Ru-Ir compound Ru5Ir (P-62m), (10-10) facet, thickness t = 4.0 Å by r²SCAN → surface energy 3.3 J/m2